When a vacuum-separated HfO2 (001) slab containing 6 cation layers and constructed from the monoclinic structure (space group P21/c) (2×1 cell, bare, doped with 1 N for O and 1 F for O per 53 Å² cell, dopants in the second cation layer) is calculated with one-shot HSE06 on r2SCAN+rVV10 orbitals and geometries (remark: not checked against measurements; the k-mesh can miss a band edge), the ionisation energy (face near the dopants) is 7.74 eV, the ionisation energy (far face) is 8.17 eV, the electron affinity (face near the dopants) is 2.76 eV, the electron affinity (far face) is 3.19 eV and the calculated band gap (counting any surface states) is 4.98 eV.

When an antipolar o-ZrO2 (211) film (Pbca, freestanding, 5 cation layers thick) (indices for (a, b, c) = (10.1, 5.3, 5.1) Å, 3 HF(ads) per 91 Å² on each side) is calculated with one-shot HSE06 on r2SCAN+rVV10 orbitals and geometries (remark: not checked against measurements; sensitive to the arrangement of H; the k-mesh can miss a band edge), the ionisation energy (mean of both faces) is 7.92 eV, the electron affinity (mean of both faces) is 2.29 eV and the calculated band gap (counting any surface states) is 5.63 eV.

We ran r2SCAN+rVV10 on a freestanding (100)-oriented ZrO2 thin film 6 cation layers thick, cut from the ferroelectric orthorhombic Pca2_1 phase (polarization ∥ c, clean 1 × 2 supercell (51 Å²), 1 Ce in place of Zr, middle layers) (remark: not checked against measurements; the doped film is only metastable; the k-mesh can miss a band edge) and found that its ionisation energy (face with the higher vacuum level) is 7.58 eV, its ionisation energy (face with the lower vacuum level) is 7.52 eV, its electron affinity (face with the higher vacuum level) is 5.50 eV, its electron affinity (face with the lower vacuum level) is 5.44 eV and its calculated band gap (counting any surface states) is 2.07 eV.

We ran r2SCAN+rVV10 on a substrate-free SnO2 film (tetragonal rutile, P42/mnm) with (110) orientation and 4 layers of cations (2×1 supercell (43 Å²), on top and bottom faces alike 1 sets each of 3 O replaced by 2 N) (remark: the same calculation in HSE06 missed its lab check; the k-mesh can miss a band edge) and found that its ionisation energy (from the bulk band edge, mean of both faces) is 7.79 eV.

When free-standing wz-ZnO(10-10) (bulk space group P6_3mc, thickness of 6 cation layers) (bare 2×1 supercell of 34 Å² with 1 Be substituting for Zn, dopants in cation layer 2 from the surface) is calculated with r2SCAN+rVV10 (remark: not checked against measurements; the k-mesh can miss a band edge), the ionisation energy (face near the dopants) is 5.97 eV, the ionisation energy (far face) is 5.91 eV, the electron affinity (face near the dopants) is 4.82 eV, the electron affinity (far face) is 4.76 eV and the calculated band gap (counting any surface states) is 1.16 eV.

We ran one-shot HSE06 on r2SCAN+rVV10 orbitals and geometries on a free-standing ZrO2 slab (parent phase: tetragonal P42/nmc, orientation: (101), cation layers: 6) (bare, 1 Nb_Zr + 1 N_O per 45 Å² cell in the first subsurface cation layer, hkl on a = 3.6, b = 3.6, c = 5.2 Å) (remark: not checked against measurements; the k-mesh can miss a band edge) and found that its ionisation energy (face near the dopants) is 7.77 eV, its ionisation energy (far face) is 7.78 eV, its electron affinity (face near the dopants) is 2.97 eV, its electron affinity (far face) is 2.98 eV and its calculated band gap (counting any surface states) is 4.80 eV.

When a free-standing (110) film of 8 cation layers cut from cubic (fluorite, Fm-3m) CeO2 (with 2 NH3 taken up on each face per 42 Å² cell) is calculated with r2SCAN+rVV10 (remark: not checked against measurements; sensitive to the arrangement of H; the k-mesh can miss a band edge), the ionisation energy (mean of both faces) is 4.20 eV, the electron affinity (mean of both faces) is 2.26 eV and the calculated band gap (counting any surface states) is 1.93 eV.

We ran one-shot HSE06 on r2SCAN+rVV10 orbitals and geometries on a freestanding (101)-oriented Hf0.5Zr0.5O2 thin film 8 cation layers thick, cut from the ferroelectric orthorhombic Pca2_1 phase (P_s along c, interleaved Hf and Zr atomic layers, double-sided HCl adsorption, 3 per side per 37 Å² cell) (remark: not checked against measurements; it may have no barrier to the lower form; sensitive to the arrangement of H; only metastable; the k-mesh can miss a band edge) and found that its ionisation energy (polarization's positive face) is 7.71 eV, its ionisation energy (polarization's negative face) is 8.20 eV, its electron affinity (polarization's positive face) is 3.84 eV, its electron affinity (polarization's negative face) is 4.33 eV and its calculated band gap (counting any surface states) is 3.87 eV.

We ran one-shot HSE06 on r2SCAN+rVV10 orbitals and geometries on a free-standing β-Ga2O3 (-201) slab (C2/m phase) with 6 cation layers (O-rich ending with 2 added O per face as peroxide per 45 Å² cell, 2×1, hkl relative to a 12.2 Å × 3.0 Å × 5.8 Å cell) (remark: not checked against measurements; the k-mesh can miss a band edge) and found that its ionisation energy (mean of both faces) is 8.22 eV, its electron affinity (mean of both faces) is 6.42 eV and its calculated band gap (counting any surface states) is 1.80 eV.

When an antipolar o-ZrO2 (001) film (Pbca, freestanding, 6 cation layers thick) (Al in the cation layer nearest the surface, 2 Al-for-Zr substitution and 1 missing O per 53 Å² cell, nothing adsorbed, axes of the 10.1 × 5.3 × 5.1 Å cell) is calculated with one-shot HSE06 on r2SCAN+rVV10 orbitals and geometries (remark: not checked against measurements; the k-mesh can miss a band edge), the ionisation energy (face near the dopants) is 7.51 eV, the ionisation energy (far face) is 7.53 eV, the electron affinity (face near the dopants) is 2.64 eV, the electron affinity (far face) is 2.66 eV and the calculated band gap (counting any surface states) is 4.87 eV.

When a free-standing (0001) film of 6 cation layers cut from wurtzite (P63mc) AlN (2×2 cell, with 1 × (Cl⁻ added on the positive face and H⁺ added on the negative face) per 33 Å² cell, faces named by its polarization as cut) is calculated with r2SCAN+rVV10 (remark: not checked against measurements; the film left that phase as it relaxed, and what it became depends on the search; sensitive to the arrangement of H; the k-mesh can miss a band edge), the ionisation energy (polarization's positive face) is 7.79 eV, the ionisation energy (polarization's negative face) is 3.81 eV, the electron affinity (polarization's positive face) is 5.17 eV, the electron affinity (polarization's negative face) is 1.19 eV and the calculated band gap (counting any surface states) is 2.62 eV.

We ran one-shot HSE06 on r2SCAN+rVV10 orbitals and geometries on a freestanding (001)-oriented ZrO2 thin film 6 cation layers thick, cut from the ferroelectric orthorhombic Pca2_1 phase (c as the polar axis, (1×2) cell, adsorbates: 2 OH⁻ (positive face) and 2 H⁺ (negative face), defects per 53 Å² cell: 2 La_Zr and 1 V_O, dopant site: outermost cation layer at the positive polar face) (remark: not checked against measurements; sensitive to the arrangement of H; the k-mesh can miss a band edge) and found that its ionisation energy (polarization's positive face) is 6.83 eV, its ionisation energy (polarization's negative face) is 6.24 eV, its electron affinity (polarization's positive face) is 1.90 eV, its electron affinity (polarization's negative face) is 1.30 eV and its calculated band gap (counting any surface states) is 4.94 eV.